Formula, Space group, System, Theory, Remark, Result
Pt₂AgCu₄, "R3m, No. 160", "(112̄0) surface, 5.4 Å thick film", DFT-PBEsol, -, surface energy σ 1.90 J m⁻²
HfPt3Pd4, Immm, "(010) surface, 8.0 Å film", DFT-PBEsol, -, electron work function 4.96 eV
AgCu4Al3, P3m1, "(11-20) surface, 4.1 Å film", EAM (force field), -, surface energy σ 1.42 J m⁻²
FeZn₂, "I4₁/amd, No. 141", "(001) surface, 16.3 Å thick film", DFT-r2SCAN, -, electron work function 4.37 eV
Rb₃KNa₂Bi₂, "P3m1, No. 156", "substitutional Te on the Bi site (Te_Bi) (site 1 of 2), 1 out of 8", DFT-r2SCAN, -, energy of substitution -1.03 eV
Ti₂TaW₂Mo₄, "C2/m, No. 12", "(001) surface, 20.1 Å thick film", DFT-r2SCAN, -, mean density of states in a window of roughly ±0.2 eV centred on EF 0.791 states/eV per atom
Cu₃AsS₄, "P4̄3m, No. 215", "substitutional Mo on the As site (Mo_As), 1 out of 4", DFT-PBEsol, -, energy of substitution -1.09 eV
Au₂Ag₆Sb, -, "thin (010)-oriented layer, thickness: approx. 13 Å, indexing: ordered cell", DFT-PBEsol, -, mean density of states in a window of roughly ±0.2 eV centred on EF 0.325 states/eV per atom
mullite-type Bi₂Fe₄O₉, -, -, DFT-PBEsol, not the ground state; doubtful, formation energy -1.22 eV per atom
Al5NAs4, Cm, "neutral Al vacancy (site 1 of 5), 30-atom cell", r2SCAN+D3(BJ)-ATM, -, total spin moment ms of the cell 1 μ_B; largest on-site spin moment 0.304 μ_B
Li₂HfBr₆, "P3̄1m, No. 162", "atomically thin sheet, 2-layer stack", rev-vdW-DF2, -, calculated minimum direct band gap 3.316 eV
RbKZnGe, Amm2, -, MN15, -, calculated maximum gap around the Fermi energy 1.846 eV; calculated highest occupied to lowest unoccupied eigenvalue gap 1.846 eV